AuSn (#139)
functional: r²SCAN
bulk resistivity times mean free path along the axis where the product is largest: 9.56 ×10⁻¹⁶ Ω m²

Sc4Au5Al (#123)
functional: r²SCAN
bulk resistivity times mean free path along the axis where the product is largest: 15.4 ×10⁻¹⁶ Ω m²

HfTi5Ru6 (#71)
functional: r²SCAN
bulk resistivity times mean free path along the axis where the product is largest: 26.1 ×10⁻¹⁶ Ω m²

ScW2Mo3 (#123)
functional: r²SCAN
bulk resistivity times mean free path along the axis where the product is largest: 17.9 ×10⁻¹⁶ Ω m²

ErPdGe (Imm2)
functional: r²SCAN
bulk resistivity times mean free path along the axis where the product is largest: 49.8 ×10⁻¹⁶ Ω m²

Ca2PdAuAs2 (#187)
functional: r²SCAN
bulk resistivity times mean free path along the axis where the product is largest: 559 ×10⁻¹⁶ Ω m²

Sr2Ag3Ga5 (Ibam)
functional: r²SCAN
bulk resistivity times mean free path along the axis where the product is largest: 21.6 ×10⁻¹⁶ Ω m²

LaYFe10 (#47)
functional: r²SCAN
bulk resistivity times mean free path along the axis where the product is largest: 18.5 ×10⁻¹⁶ Ω m²
current spin polarization: 58 %